{"formula": "otherwise clean Ge(001)-2×1", "case": "reaction SiCl2* → SiCl* + Cl* (decomposition of an adsorbed fragment; the group's Cl moves to a surface Ge atom that is two bonds from its site) bridging the two atoms of one dimer (Ge and Ge), 2.56 nm² cell", "xc": "r2SCAN+rVV10", "TS distance between the Cl and Ge atoms that become bonded [Å]": 2.35, "R(Si-Cl) in the transition-state geometry, bond broken [Å]": 2.79, "lower bound on the magnitude of the imaginary frequency at the transition state [cm^-1]": 104}